* Cd₂Sn₂Se₃Te (Pm): DFT-HSE06 electronic density of states near the Fermi level (within about 0.2 eV) 0.064 states/eV per atom
* AlIn₃N₃Sb (Cm): PET-OMat-S (machine-learned potential) (remark: without LO-TO splitting) highest-frequency Γ mode without LO–TO splitting 593 cm⁻¹
* ScBS₃ (C2/m): TASK theoretical minimum direct energy gap 2.159 eV
* SnCuMg₂ (P4/mmm), fixed Mg₂AuSn cell: DFT-PBEsol resistivity ρ at 300 K 10 μΩ·cm